{"compound": "amorphous In-Zn oxide (In:Zn = 2:1)", "system": "nearest metal to an H on metal at interstitial H (charge -1)", "method": "HSE06 ΔSCF on r2SCAN geometries", "remark": "not checked against measurements; a learned potential made the glass; some sites aren't minima in HSE06; some sites include a lasting rearrangement of the glass; most sites probably have a lower form", "site-to-site variation (1σ) in the In 3d core-level shift across the 17 sites where the atom in question is In [eV]": 0.19}
{"compound": "c-Si", "system": "(Pt_Si + S_Si) complex, charge +1, spin 1/2, about C1 symmetry, nucleus: Pt with 3 Si at 2.33 to 2.35 Å and 1 S at 2.45 Å, part of the defect and with the most spin", "method": "PBEsol on HSE06 geometries", "remark": "transition-metal guests' couplings missed their lab check; much of the isotropic part may be the PAW potential's error; the orbital term is left out, and may be large", "isotropic ¹⁹⁵Pt hyperfine coupling constant A_iso [MHz]": -69.7}
{"compound": "amorphous multicomponent oxide with In, Ga and Zn cations in a mole ratio of 4:1:1", "system": "O atom (bonded to 3 In and 1 Zn; 3.79 Å from the defect) at an O vacancy with one H 3.6 Å away (charge -1; as H on metal; the missing O was bonded to 2 In, 1 Ga and 1 Zn; the metals nearest to the vacant site are Zn at 1.8 Å, In at 1.8 Å, Zn at 2.5 Å, In at 2.7 Å and In at 3.5 Å)", "method": "LAK on r2SCAN geometries", "remark": "such values missed their lab check; a learned potential made the glass; it may ionize in a larger cell; metals trap two of the electrons, and in HSE06 such forms are almost never as stable as charge +1; the sign means little, as η is near 1", "C_Q(¹⁷O) [MHz]": 2.63}
{"compound": "AlF3* → AlF2* + F* on C-precovered, Al-terminated Al3Ta(110) (8.6 C/nm²)", "system": "slab area 1.4 × 10⁻¹⁴ cm² per cell", "method": "harmonic transition-state theory on rev-vdW-DF2", "remark": "this method missed its lab check on clean surfaces' barriers; the layer has a lower arrangement that the search missed; the surface itself rearranges; counts from the reactant's rearranged layer; the top may be too high, as its layer is in a higher form than the reactant's; may include a further rebuilding of the surface; any barrier to entering the layer is left out", "log10 of the probability of reaction per impinging gas molecule at 300 °C, provided the layer does not block it": 0.0}
{"compound": "Ni2Si", "space_group": "Pnma", "system": "Co migration by the interstitial mechanism, axes b < a < c", "method": "DFT (r2SCAN)", "remark": "not checked against measurements", "Em along [010] [eV]": 0.48, "Em (3D) [eV]": 0.52, "highest saddle-point energy along the Co diffusion path relative to bulk Co [eV]": 4.02, "ΔE (true interstitial − most stable form, on a host atom's site) [eV]": 0.10, "Em for the direct interstitial mechanism, solute never residing on a host site [eV]": 0.52}
{"compound": "Nb(CH3)3Cl2* → Nb(CH2)(CH3)2Cl2* + H* on Cl-precovered, Si-terminated NbSi2(10-12) (7.8 Cl/nm²)", "system": "slab area 1.53 × 10⁻¹⁴ cm² per cell", "method": "r2SCAN+rVV10//rev-vdW-DF2", "remark": "the same calculation in rev-vdW-DF2 missed its lab check on clean surfaces' barriers; the layer has a lower arrangement that the search missed; the surface itself rearranges; the layer rearranges into a higher form than its reference, and a lower one may exist", "ETS relative to the gas-phase reactant [eV]": 1.35}
{"compound": "H in place of one Al atom 2.4 Å below the Al(111) surface", "system": "H sits at the side of the vacancy, whose formation is included", "method": "r2SCAN+rVV10 on rescaled rev-vdW-DF2 geometries", "remark": "the same calculation in rev-vdW-DF2 missed its lab check on pure metals", "H-for-Al substitution energy vs. ½ H2(g) and bulk Al [eV]": 1.18, "ΔE_seg (this site minus the equivalent site at 4.7 Å depth) [eV]": 0.07}
{"compound": "RhO(MeCp) adsorbed on Rh(100)", "method": "rev-vdW-DF2", "remark": "a bond is so stretched that an adsorbate may be little more than its pieces", "Rh–O bond length in the adsorbate [Å]": 1.85}